Calculated properties

* Cu5Au2Al in I4/mmm: PBEsol density of states within about 0.2 eV of the Fermi energy 0.292 states/eV per atom, C11 257.2 GPa, C12 62.47 GPa, C13 156.1 GPa, C33 193.4 GPa, C44 90.88 GPa